When amorphous Zr0.35Hf0.34Y0.31O1.845 is calculated with r2SCAN+rVV10 (remark: a learned potential made the glass), the material density is 6.782 g cm⁻³, the elastic modulus is 140 GPa, the mean coordination of the cations is 6.51, the mean nearest-neighbour bond distance is 2.184 Å and the energy of formation from the elements is -3.77 eV/atom.
We ran r2SCAN with HSE06's shift on amorphous Zn0.55Ga0.32In0.13O1.23 (remark: a learned potential made the glass) and found that its refractive index at a wavelength of 633 nm is 2.013.
We ran r2SCAN+rVV10 on amorphous Sn0.58Zn0.22In0.2O1.68 (remark: a learned potential made the glass) and found that its material density is 6.453 g cm⁻³, its elastic modulus is 116 GPa, its mean coordination of the cations is 5.52, its mean nearest-neighbour bond distance is 2.072 Å and its energy of formation from the elements is -1.73 eV/atom.
When amorphous Si-H-N (29 at.% H and 23 at.% N, balance Si, 2.464 g/cm3) is calculated with r2SCAN+rVV10 (remark: a learned potential made the glass), the elastic modulus is 120 GPa, the mean coordination number ⟨r⟩ is 3.68, the mean nearest-neighbour bond distance is 1.983 Å, the energy of formation from the elements is -0.302 eV/atom and the pressure (p) is 5.8 GPa.